Within HSE06 on r²SCAN geometries, a Zn atom (bonded to 4 O; to 5 O without the defect; 3.82 Å from the defect) at interstitial H (charge +1; as a hydroxyl; nearest metals Ga at 2.4 Å, Ga at 2.4 Å, Zn at 2.4 Å, Ga at 2.7 Å and Zn at 2.8 Å) in a-InGaZnO (In:Ga:Zn = 1:2:1) (remark: such values missed their lab check; a learned potential made the glass) is found to have a QCC C_Q for Zn-67 of 23.8 MHz.
Within rev-vdW-DF2, Ti(HBr)(NH₂)Br₂/TiN(100) with mixed N/Ti termination is found to have a smallest bond length between Ti of the adsorbate and N of the surface of 1.94 Å, a shortest bond from adsorbate Ti to surface Ti of 2.91 Å, a smallest bond length between Br of the adsorbate and Ti of the surface of 2.76 Å, a smallest bond length between N of the adsorbate and Ti of the surface of 2.19 Å, a largest Ti-Br bond length inside the adsorbate of 2.79 Å and a r(Br–H) within the adsorbate of 1.60 Å.
an isolated system of one neutral arsenic atom and one neutral tantalum atom (lowest electronic state found, relative to the separate atoms) was studied in scalar-relativistic r²SCAN (remark: not checked against measurements; lacks spin-orbit coupling, which matters here), where its V(r = 1 Å) equals 184.3 eV, its V(r = 1.1 Å) equals 116.6 eV, its V(r = 1.2 Å) equals 74.24 eV, its V(r = 1.3 Å) equals 47.25 eV, its V(r = 1.4 Å) equals 29.61 eV and its V(r = 1.5 Å) equals 18.14 eV.
HF-induced splitting of In(OH)₂(H₂O)-NHIn(OH)₂(H₂O) (InN model cluster) at its In–N bond under aqueous conditions (3 further explicit waters, etchant at 1 mol/L, a path on which the metal first binds the new group) was studied in ωB97M-V/C-PCM//B3LYP-D4 (remark: this method missed its lab check; the metal has fewer neighbors than in many solids, so may react far more easily than its film; the metal may hold too few waters; ωB97M-V's barriers on metals are below measured ones; forms with a further bridge, which can be much lower, were left out), where its Gibbs free energy barrier at 25 °C (largest rise from the reactants or any preceding minimum) equals 83.2 kJ mol⁻¹ and its log10 of the Eyring rate constant per bond (s⁻¹) at 25 °C and 1 M etchant equals -1.8.
Within transition-state theory on HSE06-D3(BJ)//r²SCAN+rVV10, the reaction AsH3(g) → AsH2* + H* (dissociative adsorption) at the two atoms of one dimer (bare Si and bare Si) on bare Si(001)-2×1 surface with one Ge atom buried just below the reaction site (2.36 nm² cell) (remark: r2SCAN+rVV10 missed its lab check on barriers) is found to have a common logarithm of the rate constant in s⁻¹ for the adsorbed reactant to cross the barrier at 400 °C of 8.3, a common logarithm of the rate constant in s⁻¹ for the adsorbed reactant to cross the barrier at 600 °C of 9.3, a common logarithm of the rate constant in s⁻¹ for the adsorbed reactant to cross the barrier at 800 °C of 9.9 and a common logarithm of the rate constant in s⁻¹ for the adsorbed reactant to cross the barrier at 1000 °C of 10.4.
Within optB88-vdW//rev-vdW-DF2, the reaction RhCp(CO)2(g) → Rh(s) + 19/4 C(s) + CO2(g) + 5/4 CH4(g) (remark: this method missed its lab check, putting depositions too far uphill) is found to have an electronic energy of reaction of -3.52 eV, a reaction free energy at 200 °C with each gas at 1 bar of -3.95 eV, a reaction free energy at 300 °C with each gas at 1 bar of -4.04 eV and a reaction free energy at 400 °C with each gas at 1 bar of -4.11 eV.
A surface O atom (bonded to 4 La; 0.7 Å below the adsorbate-free surface's top heavy atom) beside reacted MeOH (split into CH3O (on La) and H (on La and O)) on bare (0001)-oriented slab of hexagonal La₂O₃ (coverage 0.83 per nm²) was studied in r²SCAN ΔSCF on r²SCAN+rVV10 geometries (remark: its lab check passed, but had no case like this; the substrate's O line converged slowly; other products may be lower), where its initial-state component of the O 1s binding energy shift with respect to the substrate line equals -0.18 eV.
a substitutional fluorine impurity (F_O) in an amorphous oxide of Ga and Zn in the atomic ratio 1:5 (mean over sites) was studied in HISS (remark: a learned potential made the glass; not checked against measurements; some of its traps are shallow in r2SCAN, and may ionise in a larger cell), where its E_CBM - E(+1/−1) equals -0.11 eV.
the H₂O + clean bixbyite Y₂O₃(111) system (coverage 0.52 per nm², reacted: split into OH (on Y) and H (on O), 1 O-H bond opened) was studied in rev-vdW-DF2//r²SCAN+rVV10 (remark: other products may be lower), where its E_ads for reactive adsorption from the gas phase (negative if exothermic) equals -2.24 eV.
Within rev-vdW-DF2, a parallel bilayer of boron phosphide on WS2 sliding from AbA Bc to AbA Ca stacking (sites lettered from the bottom, anions in capitals, strained to a common lattice) (remark: not checked against measurements; sensitive to the choice of valence shells) is found to have an interlayer binding energy (in AbA Bc stacking) of 22.50 meV/Å².
Within scalar-relativistic r²SCAN, an isolated system of one neutral chromium atom and one neutral copper atom (lowest electronic state found, spin-unrestricted) is found to have a S² expectation value at an internuclear distance of 0.6 Å of 8.75, a S² expectation value at an internuclear distance of 0.7 Å of 3.77, a S² expectation value at an internuclear distance of 0.8 Å of 3.78, a S² expectation value at an internuclear distance of 0.9 Å of 3.77, a S² expectation value at an internuclear distance of 1 Å of 3.77 and a S² expectation value at an internuclear distance of 1.1 Å of 3.79.
AlN:Zn,Ta (33.3 and 16.7 cat%, respectively), layered hexagonal structure with the layers fixed flat (stress-free, one quasi-random Al24Zn16Ta8N48 cell) was studied in r²SCAN+rVV10, where its Bader charge of Al (average) equals 2.52 e, its Bader charge of Ta (average) equals 2.56 e, its Bader charge of Zn (average) equals 1.14 e and its Bader charge of N (average) equals -2.06 e.
wurtzite Al₀.₇₅Sc₀.₂₅N co-doped with Ca (8.33% of cation sites) and Hf (8.33% of cation sites) (stress-free, one quasi-random Al28Sc12Hf4Ca4N48 cell, single domain) was studied in GGA-PBEsol (remark: not checked against measurements), where its elastic constant C11 equals 262 GPa, its elastic constant C12 equals 145 GPa, its elastic constant C13 equals 129 GPa, its elastic constant C33 equals 165 GPa and its elastic constant C44 equals 90 GPa.
Within r²SCAN+rVV10, polar orthorhombic (Pca21) HfO2 with Si on 9.38% of the cation sites (stress-free, one quasi-random Hf29Si3O64 cell) (remark: the polar phase is strongly distorted) is found to have a theoretical density of 9.918 g/cm³.
Within B2GP-PLYP-D3(BJ)//ωB97X-D3(BJ), gaseous Ru(iPrCp) (name: (isopropylcyclopentadienyl)ruthenium) is found to have an IE_v of 5.40 eV.
Within DLPNO-CCSD(T)/CBS//B3LYP-D4 plus ωB97M-V/SMD solvation, the aqueous reaction H2O + SiCl(OH)2(OSiH3) → HCl + Si(OH)3(OSiH3) (undissociated molecules at 1 mol/L in pure water, no explicit solvent) (remark: checked against only a few measurements) is found to have a ΔG at 25 °C of -11.8 kJ mol⁻¹.